Calculated properties

1. Cd3Zn3S2Se4 in P3m1, +0.8% [1-100] uniaxial strain: PET-OMat-S (machine-learned potential) E(ε) − E(0) 0.285 meV atom⁻¹, longitudinal stress in uniaxial tension (+) or compression (−) 0.439 GPa
2. MoSiGe in P3212, biaxial ε_∥ = +1.5%, (0001) plane: PET-MAD-S 1.6 (machine-learned potential) E(ε) − E(0) 6.063 meV atom⁻¹, mean in-plane stress (negative in compression) 4.416 GPa
3. RbTaF6 in Fm-3m, +1% [111] uniaxial strain: DFT (r2SCAN) E(ε) − E(0) 0.023 meV atom⁻¹, longitudinal stress in uniaxial tension (+) or compression (−) 0.029 GPa
4. Mg2Zn2SSe3 in P3m1, -1% [11-20] uniaxial strain: SevenNet-0 (machine-learned potential) E(ε) − E(0) 0.415 meV atom⁻¹, longitudinal stress in uniaxial tension (+) or compression (−) -0.545 GPa
5. InSiTe3 in P-31m, -1.6% uniaxial strain along [1-100]: rVV10 E(ε) − E(0) 1.564 meV atom⁻¹, longitudinal stress in uniaxial tension (+) or compression (−) -0.992 GPa
6. MnGaGe in P4/nmm, -1.6% [100] uniaxial strain: BEEF-vdW (remark: doubtful) E(ε) − E(0) 1.241 meV atom⁻¹, longitudinal stress in uniaxial tension (+) or compression (−) -1.490 GPa
7. AlZn3 in R-3m, biaxial ε_∥ = -1.5%, (0001) plane: DFT (r2SCAN) (remark: doubtful: the k-mesh, or the interpolation on it, may be too coarse) E(ε) − E(0) 1.073 meV atom⁻¹, mean in-plane stress (negative in compression) -0.261 GPa
8. InGa6P7 in Imm2, biaxial ε_∥ = +2.4%, (001) plane: DFT (r2SCAN) E(ε) − E(0) 10.07 meV atom⁻¹, mean in-plane stress (negative in compression) 3.114 GPa
9. Y2C3N6 in C2/m, -4.5% biaxial strain parallel to (001), zero out-of-plane strain: DFT (r2SCAN) E(ε) − E(0) 36.57 meV atom⁻¹, mean in-plane stress (negative in compression) -11.26 GPa
10. β-PbO2 in P42/mnm, +0.75% uniaxial strain along [100]: SOGGA E(ε) − E(0) 0.084 meV atom⁻¹, longitudinal stress in uniaxial tension (+) or compression (−) 0.361 GPa
11. GeSi7 in P-4m2, -4.5% strain along the [001] axis, no transverse cell relaxation: PET-OMAD-S (machine-learned potential) E(ε) − E(0) 17.15 meV atom⁻¹, longitudinal stress in uniaxial tension (+) or compression (−) -6.026 GPa
12. LaCu2InO4 in P-3m1, -3% biaxial strain in the (0001) plane: r2SCAN+rVV10 E(ε) − E(0) 14.43 meV atom⁻¹, mean in-plane stress (negative in compression) -4.982 GPa
13. CaMgPH in R-3m, +2% biaxial strain in the (11-20) plane, other dimensions held: DFT (PBEsol) E(ε) − E(0) 5.305 meV atom⁻¹, mean in-plane stress (negative in compression) 2.252 GPa
14. tetragonal SiS2, biaxial ε_∥ = +1.6%, (110) plane: DFT (PBEsol) E(ε) − E(0) 1.733 meV atom⁻¹, mean in-plane stress (negative in compression) 0.855 GPa
15. ScCo2Sn in Fm-3m, biaxial ε_∥ = +3%, (001) plane: DFT (r2SCAN) (remark: doubtful) E(ε) − E(0) 19.76 meV atom⁻¹
16. BaS2 in I4/mcm, +1.5% biaxial strain in the (001) plane, other dimensions held: vdW-DF2 E(ε) − E(0) 3.882 meV atom⁻¹, mean in-plane stress (negative in compression) 1.458 GPa
17. LiHg2AlSe4 in I-4, biaxial ε_∥ = +3%, (110) plane: DFT (r2SCAN) E(ε) − E(0) 11.45 meV atom⁻¹, mean in-plane stress (negative in compression) 2.298 GPa
18. Sr5MgO6 in C2/m, biaxial ε_∥ = +3%, (100) plane: PET-MAD-S 1.6+D3(BJ) (machine-learned potential) E(ε) − E(0) 16.38 meV atom⁻¹, mean in-plane stress (negative in compression) 5.364 GPa
19. InGa3Te3S in P3m1, +2% biaxial strain parallel to (0001), zero out-of-plane strain: rVV10 E(ε) − E(0) 6.157 meV atom⁻¹, mean in-plane stress (negative in compression) 1.543 GPa
20. ScInS2 in P63/mmc, biaxial ε_∥ = -4.5%, (0001) plane: DFT (PBEsol) E(ε) − E(0) 33.54 meV atom⁻¹, mean in-plane stress (negative in compression) -5.953 GPa
21. ZB InP, +2% biaxial strain parallel to (110), zero out-of-plane strain: GFN1-xTB (tight binding) E(ε) − E(0) 9.797 meV atom⁻¹, mean in-plane stress (negative in compression) 2.815 GPa
22. monoclinic Ba2BiTaO6, biaxial ε_∥ = +1%, (100) plane: DFT (PBEsol) E(ε) − E(0) 2.677 meV atom⁻¹, mean in-plane stress (negative in compression) 2.718 GPa
23. AlBN2 in Pm, biaxial ε_∥ = +1.5%, (100) plane: rev-vdW-DF2 E(ε) − E(0) 3.637 meV atom⁻¹, mean in-plane stress (negative in compression) 4.006 GPa
24. wurtzite AlN in P63mc, +2.25% shear strain between [0001] and [11-20]: MEAM (force field) E(ε) − E(0) 1.134 meV atom⁻¹, shearing stress 1.542 GPa